Simulation summary

Li/ZnS (001) stack | r²SCAN | interface energy -4.42 J/m²
Pm-3m TmIn3(111) on P63/mmc Li3P(0001) | r2SCAN+rVV10 (remark: this method failed a lab check: work of separation) | work of separation 0.60 J/m²